At the PET-OMat-S (machine-learned potential) level, Fe<sub>4</sub>Co<sub>4</sub>Ni<sub>5</sub> (I4/m) shows a ΔH<sub>f</sub> of 0.0 eV/atom.
At the DFT-PBEsol level, TaZn3 (P63/mmc) shows a lowest Γ-point phonon frequency excluding acoustic modes (imaginary reported as negative) of 66.28 cm⁻¹.
According to hybrid DFT (HSE06), Sn substituting for Sb (Sn<sub>Sb</sub>) in SrCu<sub>2</sub>AsSb (P4/nmm) (1 in 8) has a density of states within about 0.4 eV of the Fermi energy of 0.290 states/eV per atom.
At the hybrid DFT (HSE06) level, a neutral Cs vacancy (V<sub>Cs</sub>) in Cs<sub>2</sub>SrCdCl<sub>6</sub> (Fm-3m) (30-atom cell, from the pure elements) (remark: doubtful: it includes the strain energy of another functional's geometry) shows an energy of formation of 6.4 eV.
According to HISS, a thin film exposing the (010) face of AgInTiS<sub>3</sub> (about 8 Å thick (on the ordered crystal's own axes), with Hg for the outermost In) (remark: doubtful: this k-mesh is coarse for a metal) has a WF of 5.1 eV.
According to DFT (r2SCAN), C substituting for N (next to 2 In, 3 Sc and 1 Y) in Y3Sc2InN6 (Cm) (1 in 12) has a substitutional energy of 3.7 eV.
At the hybrid DFT (HSE06) level, P substituting for S (P<sub>S</sub>) (5-fold site) in CaScCuS<sub>3</sub> (Cmcm) (1 in 18) shows a calculated largest energy gap near the Fermi level of 1.641 eV and a calculated electronic gap between occupied and empty levels of 0.000 eV.
According to TASK, Mg substituting for V in corundum-type V2O3 (R-3c) (1 in 16) has a density of states within about 0.4 eV of the Fermi energy of 0.534 states/eV per atom, a spin polarisation of the electronic states near the Fermi level of 100 %, a net spin magnetic moment per cell of 29 μB and a maximum local spin moment of 2.066 μB.